{"formula": "reaction [Co(H₂O)₆]²⁺ + NH₃ ⇌ [Co(NH₃)(H₂O)₅]²⁺ + H₂O in aqueous solution", "xc": "ωB97M-V/SMD//B3LYP-D4 with 12 explicit outer waters", "remark": "this method missed its lab check; the method's mean absolute error on like measurements is 1.8 log units", "log10 of the binding constant at 25 °C": 5.0, "standard Gibbs energy of reaction at 25 °C [kJ/mol]": -28.4}